{"formula": "fluorinated m-HfO2(-111) with 18.3 F/nm²", "case": "reaction Hf* + 4 F* + 3 SiBr4(g) → Hf vacancy + HfFBr3(g) + 3 SiFBr3(g) at a top Hf atom (originally bonded to 6 F; already out on the surface, 6.3 Å from its lattice site), 1.31 nm² supercell with the surface rebuilt", "xc": "RPBE//r2SCAN+rVV10", "remark": "r2SCAN+rVV10 missed its lab check on which materials etch; the surface has many rebuilt forms, and lower ones may exist; the surface is metastable, as it has a lower form", "overall reaction energy per removed atom [eV]": 0.22}